Simulation summary

| compound | case | functional | remark | result |
|---|---|---|---|---|
| α-cristobalite SiO2(101) surface with 4.9 single silanol groups per nm² | band of the bend of OH bonded to Si (mixed with the Si-O stretch of OH bonded to Si; the lower in wavenumber of 2 such; one mode per cell) at the reacting site before the step O-H* + Mo(NtBu)2(NMe2)2 → O-Mo(NtBu)2(NMe2)* + HNMe2, in-plane cell area of 1.6 nm² | r2SCAN+rVV10 | such values missed their lab check in r2SCAN+rVV10 | harm. freq. 906 1/cm |
| InGaZnO4 (amorphous, quench rate = 3 K/ps) | Ga atom (bonded to 4 O; 3.83 Å from the defect) at interstitial H (charge -1; as a hydroxyl; nearest metals Ga at 2.4 Å, Zn at 2.6 Å, Ga at 2.6 Å, In at 2.7 Å and In at 2.9 Å) | r²SCAN | such values missed their lab check; a learned potential made the glass; metals trap two of the electrons, and in HSE06 such forms are almost never as stable as charge +1; includes a lasting rearrangement of the glass | ⁷¹Ga quadrupole coupling C_Q (eQV_zz/h) 21.7 MHz; quadrupole asymmetry parameter η 0.85 |